B on Si's site at the 30° Shockley partial in Si [Fd3̄m] (Burgers vector 1/6⟨112⟩, line along ⟨110⟩, glide plane (111), core structure: glide set, with its core atoms paired along the line, one defect per 15.4 Å of line) was studied in HSE06 on r²SCAN geometries (remark: the same calculation in r2SCAN missed its lab check), where its segregation energy to the dislocation with E_F at VBM + 0.16 eV, sign chosen so that positive means attraction equals 0.26 eV and its segregation energy to the dislocation with E_F at VBM + 1.11 eV, sign chosen so that positive means attraction equals 0.26 eV.